Calculated properties

(101) surface of α-cristobalite SiO2 with 4.9 Q³ silanols/nm², band of the O-H stretch of hydrogen-bonded OH2 bonded to Mg (one mode per cell) at the reacting site before the step Mg-O-H* + HfCl4 → Mg-O-HfCl3* + HCl (earlier: MgCp2 binds at O-H and loses Cp as CpH, then H2O replaces the grafted group's Cp with OH, releasing CpH), computational cell 1.6 nm² in area by r2SCAN+rVV10 (remark: such values missed their lab check in r2SCAN+rVV10; other bonds also changed, which the equation doesn't show) => harmonic wavenumber 3255 cm-1, harmonic wavenumber with D in place of H 2368 cm-1
ordered Hf0.5Zr0.5O2 (Pc), C_{O}–C_{O} center, polar orthorhombic phase, Hf and Zr in alternate (001) planes, charge +4, at a 4-fold site of O, C1 symmetry, local vibrational mode: the 4th highest of 4 by r2SCAN (remark: its lab check passed, but had no case like this; the structure may be metastable in r2SCAN; may lie within the host's longitudinal optical band) => harmonic wavenumber 828 cm-1, harmonic wavenumber (¹³C in place of ¹²C at both of the defect's C) 814 cm-1
wurtzite AlN (P63mc), Y on Al's site next to interstitial H, charge +1, Cs symmetry, local vibrational mode: the 2nd highest of 4, a bend or wag of H across its bond to N by RPBE at r2SCAN's lattice => harmonic wavenumber 975 cm-1
aminated monoclinic-phase HfO2(001) surface with 3.8 nm⁻² bridging NH2 plus 3.8 nm⁻² bridging OH, band of the O-H stretch of hydrogen-bonded OH bonded to two Hf (the lower in wavenumber of 2 such; one mode per cell) at the reacting site after the step N-H* + HfCl4 → N-HfCl3* + HCl, computational cell 1.1 nm² in area by PBEsol (remark: such values missed their lab check in r2SCAN+rVV10; the product may have lower forms) => harmonic wavenumber 2479 cm-1
Si(100)-(2×1)-H phase with all dimers doubly occupied as H–Si–Si–H, band of the Si-H stretch of SiH bonded to three Si (one mode per cell) at the reacting site before the step Si-H* + B2H6 → Si-B2H5* + H2, computational cell 1.2 nm² in area by r2SCAN+rVV10 => harmonic wavenumber 2156 cm-1, anharmonic wavenumber (Morse estimate) 2075 cm-1, harmonic wavenumber with D in place of H 1551 cm-1
a-InGaZnO4 terminated by OH at an areal density of 6.9 nm⁻², band of the antisymmetric deformation of CH3 bonded to N (4 modes per cell) at the reacting site before the step O-H* + O-SiMe2(NMe2)* → (O)2SiMe2* + HNMe2 (earlier: SiMe2(NMe2)2 binds at O-H and loses NMe2 as HNMe2), computational cell 1.2 nm² in area by PBEsol (remark: such values missed their lab check in r2SCAN+rVV10; one small patch, and a learned potential made the glass) => harmonic wavenumber (intensity-weighted mean) 1417 cm-1
pristine Ru(0001) slab, band of the antisymmetric deformation of CH3 bonded to N (mixed with the umbrella of CH3 bonded to N; the higher in wavenumber of 2 such; 15 modes per cell) at the reacting site after the step Ti(NMe2)4 → Ti(NMe2)3* + NMe2*, computational cell 1.0 nm² in area by rev-vdW-DF2 (remark: such values missed their lab check in r2SCAN+rVV10; the product may have lower forms) => harmonic wavenumber (intensity-weighted mean) 1431 cm-1
zinc-blende AlAs, O_{As}–V_{Al} center, charge -2, C3v symmetry, local vibrational mode: the 3rd highest of 4, in a phonon gap by r2SCAN (remark: its lab check passed, but had no case like this) => harmonic wavenumber 270 cm-1, harmonic wavenumber (64-site cell, one k-point) 268 cm-1, harmonic wavenumber (¹⁸O in place of ¹⁶O at the defect's O) 262 cm-1